When B2O3 (Imm2) is calculated with DD-RSH-CAM, the theoretical energy by which the lowest direct gap exceeds the band gap with the DD-RSH-CAM functional is 0.00 eV.
We ran DFT-HSE06 on MgCa2N2 (P21/c, monoclinic) and found that its theoretical band gap Eg is 2.4 eV.
We ran DFT-HSE06 on InZnCsTe3 (C2/c, monoclinic) and found that its theoretical direct band gap is 2.17 eV.
We ran DFT-r2SCAN on AlLaTeO6 (P312, trigonal) (temperature: 300) and found that its κL along the highest-κ direction at room temperature (r2SCAN, BTE) is 8.76 W m-1 K-1, its average lattice thermal conductivity κL at room temperature without isotope scattering (Boltzmann transport equation, r2SCAN) is 8.26 W m-1 K-1, its four-phonon (4ph) share of scattering among the phonons responsible for heat transport at room temperature from the Peierls–Boltzmann equation in r2SCAN is 3.9 %, its phonon mean free path at 50% cumulative lattice thermal conductivity at room temperature (BTE, r2SCAN) is 28.3 nm, its phononic thermal conductivity κph parallel to the crystallographic a axis at room temperature from the BTE at the r2SCAN level is 8.76 W m-1 K-1 and its lattice thermal cond. κ_latt ∥ b (T = 300 K, r2SCAN, Boltzmann eq.) is 8.76 W m-1 K-1.